Computed values

Calculations on the hexagonal indium mononitride (10-10) surface (d_slab = 6.1 Å) with DFT-PBE yield a valence band maximum below the vacuum level of 5.08 eV.
With HSE06@PBE, we obtain for the trigonal potassium aluminium molybdate (10-10) surface (#164) (d_slab = 4.9 Å) a valence band maximum below the vacuum level of 7.48 eV.
With rev-vdW-DF2, we obtain for a sheet of GeSb2SeTe3 (R3m) (1 layer) (remark: doubtful) a valence band maximum below the vacuum level of 4.72 eV.
With HSE06@PBE, we obtain for the rhombohedral magnesium dioxide (11-20) surface (#166) (d_slab = 4.8 Å) a valence band maximum below the vacuum level of 5.61 eV.
Calculations on a two-dimensional crystal of hexagonal gallium monotelluride (#194) (thickness of 2 layers) with DFT (LDA) yield a valence band maximum below the vacuum level of 5.04 eV. In experiments on GaTe (C2/m), the ionisation energy is 4.95 eV.
With r2SCAN+D3(BJ), we obtain for a two-dimensional crystal of monoclinic vanadium(IV) fluoride (#14) (thickness of 2 layers) a valence band maximum below the vacuum level of 8.30 eV.
With PBE+D3, we obtain for the tetragonal AlAs4Ga4P (100) surface (#119) (d_slab = 6.0 Å) a valence band maximum below the vacuum level of 4.98 eV.
Calculations on the alpha-elemental tin (111) surface (7.5 Å film with H-terminated surfaces) with DFT-PBEsol yield a valence band maximum below the vacuum level of 4.67 eV.
Calculations on the tetragonal O4SiSn (100) surface (#113) (d_slab = 9.1 Å) with PBE+D3(BJ) yield a valence band maximum below the vacuum level of 7.38 eV.
Calculations on a two-dimensional crystal of massicot (plumbous oxide) (thickness of 2 layers) with DFT (LDA) yield a valence band maximum below the vacuum level of 5.07 eV.
With DFT (r2SCAN), we obtain for the monoclinic magnesium metagermanate (001) surface (#12) (d_slab = 11.5 Å) a valence band maximum below the vacuum level of 6.62 eV.
Calculations on the (110) surface of chalcopyrite CdSnAs2 (I-42d) (4.3 Å film) with DFT-PBEsol yield a valence band maximum below the vacuum level of 5.28 eV.
With PBE+D4, we obtain for the cubic aluminium nitride (001) surface (#225) (d_slab = 10.1 Å) a valence band maximum below the vacuum level of 4.89 eV. In experiments on AlN (P63mc), the ionisation energy is 9.5 eV (air-exposed epitaxial film, unchanged after sputter and anneal, synchrotron ARUPS).
With DFT-PBEsol, we obtain for the θ-aluminium oxide (100) surface (d_slab = 17.3 Å) a valence band maximum below the vacuum level of 6.88 eV.
With HSE06@PBE, we obtain for a slab model of the (11-20) surface of AlAs3Ga2 (~8 Å slab cut parallel to {110} of the cubic parent structure, with Sb occupying the outermost As sites) a valence band maximum below the vacuum level of 4.84 eV.
Calculations on the trigonal Se2Sn3Te (11-20) surface (#164) (d_slab = 4.4 Å) with revTPSS yield a valence band maximum below the vacuum level of 4.75 eV.